Calculated properties

r²SCAN gives SrAgAuSiTe3Se (P1) an energy of formation of -0.63 eV per atom.

r²SCAN gives K3ScH5F (P1) an energy of formation of -0.91 eV per atom.

MS1 gives ZrNb4VIr2 (P-4m2) (remark: doubtful: it includes the strain energy of another functional's geometry) an energy of formation of -0.45 eV per atom.

r²SCAN+SOC gives Hf3P (I-4) (remark: doubtful: it includes the strain energy of another functional's geometry) an energy of formation of -0.85 eV per atom.

HSE06+D3(BJ) gives W3S4Te2 (Cm) (remark: doubtful: it includes the strain energy of another functional's geometry) an energy of formation of -0.66 eV per atom.

r²SCAN predicts that RbTe (P-62m) has an energy of formation of -1.03 eV per atom.

GGA-PBEsol predicts that IrRhGa8Al2 (I422) has an energy of formation of -0.36 eV per atom.

LDA predicts that Pb3CdSSe3 (Cm) (remark: doubtful: it includes the strain energy of another functional's geometry) has an energy of formation of -0.52 eV per atom.

PET-OMAD-S (machine-learned potential) predicts that Ba6PtS5 (C2/m) has an energy of formation of -1.83 eV per atom.

r²SCAN gives Rb2LiSb (Cmcm) an energy of formation of -0.61 eV per atom.

r²SCAN gives FeRu3Al12 (Amm2) an energy of formation of -0.45 eV per atom.

r²SCAN+rVV10 predicts that NaCaNi4In4 (P-1) has an energy of formation of -0.14 eV per atom.

HSE06 predicts that RbCl3 (R-3m) has an energy of formation of -1.04 eV per atom.

optPBE-vdW gives Co4Ga (I4/m) an energy of formation of -0.05 eV per atom.

r²SCAN gives Ti2NbB4 (Immm) an energy of formation of -0.95 eV per atom.

rev-vdW-DF2 predicts that AuSb (R-3m) (remark: doubtful: it includes the strain energy of another functional's geometry) has an energy of formation of -0.02 eV per atom.